DFT results

We ran r2SCAN meta-GGA on cubic ThTaN<sub>3</sub> and found that its formation energy is -1.5 eV atom⁻¹.

When NaCa4Al3O9 (R-3) is calculated with r2SCAN meta-GGA, the formation energy is -3.0 eV atom⁻¹. As measured, Na2Ca8Al6O18 (phase not stated) has a formation enthalpy of -2577.4 kcal/mol (298 K).